DFT results

Calculations on Ag4Au4Ga in I4/mmm with r²SCAN yield a Vzz(Au) of -2.90 ×10²¹ V/m², an Au quadrupolar asymmetry parameter ηQ of 0.66, a magnitude of e²qQ/h at the Au site of 38.4 MHz and a highest zero-field quadrupole resonance frequency of the Au nuclei of 20.5 MHz.